Computed values

We ran r2SCAN on CaZn11 in I41/amd and found that its root-mean-square displacement of Ca along one axis at 0 K is 0.053 Å and its root-mean-square displacement of Zn along one axis at 0 K is 0.047 Å.
We ran r2SCAN on GeMgNa2O4 in Pc and found that its root-mean-square displacement of Na along one axis at 0 K is 0.065 Å, its root-mean-square displacement of Mg along one axis at 0 K is 0.051 Å, its root-mean-square displacement of Ge along one axis at 0 K is 0.037 Å and its root-mean-square displacement of O along one axis at 0 K is 0.060 Å.
When Fe2K3Se4 in Pnma is calculated with r²SCAN+rVV10, the root-mean-square displacement of K along one axis at 0 K is 0.066 Å, the root-mean-square displacement of Fe along one axis at 0 K is 0.048 Å and the root-mean-square displacement of Se along one axis at 0 K is 0.048 Å.
We ran r²SCAN+U on LaMn2O12Sr3W2 in P1 and found that its root-mean-square displacement of Sr along one axis at 0 K is 0.042 Å, its root-mean-square displacement of La along one axis at 0 K is 0.035 Å, its root-mean-square displacement of Mn along one axis at 0 K is 0.042 Å, its root-mean-square displacement of W along one axis at 0 K is 0.027 Å and its root-mean-square displacement of O along one axis at 0 K is 0.060 Å.